Simulation summary

DFT-LDA gives Sn₂Au₃Co₃ (No. 160) (at 6 GPa) a volume of 15.6 Å³/atom.